compound & space group & theory & result \\
\hline
K2GaF5 & I4mm & r2SCAN+rVV10 & formation energy -3.0 eV atom⁻¹ \\
orthorhombic CeOs$_2$B$_2$ & No. 70 & DFT-r2SCAN & ρ 12.07 g cm⁻³; energy relative to the most stable decomposition products -59 meV atom⁻¹; atomisation energy per atom 7.05 eV atom⁻¹; N(E$_F$) 0.79 per eV per atom \\